Computed values

CH₃O on iridium(111) with a Me-amd precoverage of 2.5 per nm², 1.61 nm² cell, Me-amd: N,N'-dimethylacetamidinate by rev-vdW-DF2 → shortest adsorbate-to-substrate O–Ir bond distance 2.00 Å, d_max(C-H) within the adsorbate 1.12 Å, length of the C–O bond in the adsorbed state 1.39 Å